Formula  Space group  Case  Method  Remark  Result
hydrogenated amorphous silicon-carbon alloy (a-SiC:H) with 42 at.% H (model composition Si<sub>40</sub>C<sub>44</sub>H<sub>60</sub>)  -  reaction Si-CH3 + CH3OH → Si-OCH3 + CH4 of one molecule with one Si-CH3 bond, at one 1.89 Å bond picked for a low product, with the attacked Si bonded to 4 C, and the leaving C to 3 H and 1 Si at angles of 104°, 109° and 122° to the bond  r2SCAN on r2SCAN+rVV10 geometries  barely checked against measurements; the glass is a bond-switching model; probably about 0.2 eV too low, to judge by coupled cluster on molecules  barrier height ΔE‡ relative to the infinitely separated molecule and glass 2.68 eV; activation energy E<sub>a</sub> from the lowest-energy pre-reaction state at the bond 2.58 eV
gallium(III) phosphide  F-43m, cubic  C substituting for P at the P core of a 30° Shockley partial, Burgers vector 1/6⟨112⟩, line along ⟨110⟩, glide plane (111), core structure: glide set, with its core atoms paired along the line, one defect per 15.4 Å of line  HSE06 on r2SCAN geometries  the same calculation in r2SCAN missed its lab check in Si; includes the potential of a charged line, which depends on the cell  segregation energy to the dislocation with E<sub>F</sub> at VBM + 0.36 eV, sign chosen so that positive means attraction 0.51 eV; segregation energy to the dislocation with E<sub>F</sub> at VBM + 1.34 eV, sign chosen so that positive means attraction 0.51 eV
oxidative addition reaction Pt(CH<sub>3</sub>)<sub>2</sub> + SiHCl<sub>3</sub> → PtH(SiCl<sub>3</sub>)(CH<sub>3</sub>)<sub>2</sub> in the gas phase  -  -  ωB97M-V//ωB97X-D3(BJ)  this method missed its lab check on transition metals' reaction enthalpies; a species has a lower, rearranged form; the bond is only partly broken in the product  ΔH<sub>rxn</sub> at 298 K -96.9 kJ/mol; free enthalpy of reaction Δ<sub>r</sub>G at 100 °C and 1 bar -36.5 kJ/mol; free enthalpy of reaction Δ<sub>r</sub>G at 200 °C and 1 bar -19.5 kJ/mol; free enthalpy of reaction Δ<sub>r</sub>G at 300 °C and 1 bar -2.5 kJ/mol; free enthalpy of reaction Δ<sub>r</sub>G at 400 °C and 1 bar 14.4 kJ/mol
calcium difluoride  Fm-3m, cubic  oxygen substitutional on fluorine paired with a fluorine interstitial, charge 0, C3v symmetry, atom: the defect's F, with 1 O, 7 F and 3 Ca as neighbours  r2SCAN meta-GGA  the ground state's spin is unsure; the defect has a further local mode, which wasn't calculated  ω<sub>E</sub> (stiffest axis, all other atoms clamped) 608 1/cm; Einstein wavenumber along the intermediate principal axis (all other atoms fixed) 294 1/cm; ν̃_E (softest axis, all other atoms fixed) 293 1/cm
silicon vacancy near the interface of pseudomorphic silicon on Si<sub>0.75</sub>Ge<sub>0.25</sub>(001)  -  7.6 Å into the Si0.75Ge0.25 from interface 1, at a site bonded to 1 Ge + 3 Si  r2SCAN meta-GGA  one site in one model; one charge is only metastable; a broken-symmetry spin state; the same calculation in HSE06 missed its lab check  (+1/0) charge transition level above the VBM of Si<sub>0.75</sub>Ge<sub>0.25</sub> -0.09 eV
(011)-twinned MnP-type NiSi with Ni replaced by Zn at the twin boundary  -  1.51 solute atoms per nm²  RPBE  not checked against measurements  minimum E<sub>seg</sub> with respect to an equivalent bulk NiSi site (negative if bound) -0.53 eV
amorphous SiBCN with 8 at.% H (Si<sub>28</sub>B<sub>24</sub>N<sub>54</sub>C<sub>8</sub>H<sub>10</sub> model)  -  reaction Si-C + CH3OH → Si-OCH3 + H-C of one molecule with one Si-C bond, lowest found in a search over such bonds  PBE0-D3(BJ) on r2SCAN+rVV10 geometries  the same calculation in r2SCAN+rVV10 missed its lab check on reaction energies; the glass is a bond-switching model; this glass's gap and easiest reactions may be those of defects; the attacked bond doesn't fully break  ΔE<sub>r</sub> with respect to the isolated gas molecule and the empty glass host (exothermic if < 0) -3.10 eV
wurtzite aluminium nitride  -  aluminum interstitial, net spin 0 μB at charge +1 and 1 μB at charge 0  HISS  such values missed their lab check  Franck–Condon relaxation energy in charge state +1 after a vertical transition from charge state 0 1.08 eV; S<sub>HR</sub> in charge state +1, from the geometry of charge state 0 26; effective phonon energy ħΩ in charge state +1, along the +1/0 configuration coordinate 36 meV; Franck–Condon relaxation energy in charge state 0 after a vertical transition from charge state +1 1.03 eV; S<sub>HR</sub> in charge state 0, from the geometry of charge state +1 22; effective phonon energy ħΩ in charge state 0, along the +1/0 configuration coordinate 40 meV
amorphous gallium zinc oxide with an atomic Ga:Zn ratio of 1:1  -  O atom (bonded to 2 Ga and 1 Zn; 2.91 Å from the defect) at an O vacancy (charge 0; the missing O was bonded to 2 Ga and 1 Zn; nearest metals Zn at 1.5 Å, Ga at 1.6 Å, Ga at 2.5 Å, Zn at 3.0 Å and Ga at 3.3 Å)  LAK on r2SCAN geometries  such values missed their lab check; a learned potential made the glass  electric quadrupole coupling constant C_Q of the O-17 nucleus 4.24 MHz
luzonite-type Ga<sub>0.75</sub>Al<sub>0.25</sub>As  -  chromium substitutional on gallium, an ordered alloy, in the growth that favours it most, with chemical potentials relative to the elements of -0.75 eV for Cr and -0.86 eV for Ga  r2SCAN with HSE06 band edges  not checked against measurements  defect formation energy ΔH<sub>D</sub>,q (q = +1, E<sub>F</sub> = E<sub>V</sub>) 1.06 eV; defect formation energy ΔH<sub>D</sub>,q (q = 0, E<sub>F</sub> = E<sub>V</sub>) 1.43 eV; defect formation energy ΔH<sub>D</sub>,q (q = -1, E<sub>F</sub> = E<sub>V</sub>) 2.33 eV; defect formation energy ΔH<sub>D</sub>,q (q = -2, E<sub>F</sub> = E<sub>V</sub>) 3.93 eV; defect formation energy E^f for a mid-gap Fermi level 1.43 eV
amorphous InGaZnO_x (In/Ga/Zn molar ratio 1/1/4)  -  Zn atom (neighbours O at 2.00, 2.02 and 2.03 Å; H at 1.64 Å; nearest metal Zn at 2.86 Å; 1.64 Å from the defect) at interstitial H (charge -1; as H on metal; nearest metals Zn at 1.6 Å, Zn at 1.8 Å, Zn at 2.7 Å, Zn at 3.0 Å and Ga at 3.1 Å)  r2SCAN ΔSCF  not checked against measurements; a learned potential made the glass; usually not the lowest form at this charge; without the cell's charged background, about 0.2 eV higher per unit of positive charge  Zn 2p core-level binding energy shift relative to the Zn average in the defect-free film -0.06 eV
a single Co adatom on Si(100)-(2×1), with one OH and one H on each dimer, and every OH on the same side of the row  -  including any reaction with the surface  DFT (PBEsol)  the same calculation in r2SCAN+rVV10 missed its lab check; an atom lies within the surface; it reacts with the surface, and a lower structure may well be missing  energy required to remove the adatom from the surface to vacuum as a free atom 5.16 eV